Calculated properties

Task: estimate the r²SCAN+rVV10 result for the reaction O-H* + CrO2Cl2 → O-CrO2Cl* + HCl (first ligand exchange) on α-cristobalite SiO2(101) with 4.9 single silanols per nm² (1.63 nm² cell).
Answer: H-Cl distance at the transition state (a bond that the reaction forms) 1.80 Å, Cr-O distance at the transition state (a bond that the reaction forms) 1.90 Å, O-H distance at the transition state (a bond that the reaction breaks) 1.05 Å, Cr-Cl distance at the transition state (a bond that the reaction breaks) 2.86 Å and lower bound on the transition state's imaginary frequency 75 cm-1

Q: What does r²SCAN+rVV10 give for the reaction H(g) + SiH2Cl* → SiH2* + HCl(g) (abstraction by a radical) at a surface C atom on (111) surface of diamond covered with hydrogen except at the reaction site (H bonded to a neighbouring C, A = 0.88 nm² per cell)?
A: The H-Cl distance at the transition state (a bond that the reaction forms) is 1.58 Å, the Si-Cl distance at the transition state (a bond that the reaction breaks) is 2.33 Å and the lower bound on the transition state's imaginary frequency is 462 cm-1.